Simulation summary

1. silanol-terminated SiO₂ (α-cristobalite, (101) face) with 4.9 single ≡Si–OH sites per nm², C atom (in C8H14HfNO; bonded to H, 2 C and Hf; one of 5 alike) of the adsorbed product of the step O-Hf(C5H5)(NMe2)2* + MeOH → O-Hf(C5H5)(NMe2)(OMe)* + HNMe2 (earlier: HfCp(NMe2)3 binds at O-H and loses NMe2 as HNMe2), at a coverage of 0.61/nm²: PBEsol ΔSCF on r2SCAN+rVV10 geometries (remark: not checked against measurements; the product may have lower forms) C 1s BE shift from gas-phase CpHf(NMe2)3 (reference atom: C bonded to H, 2 C and Hf) 0.33 eV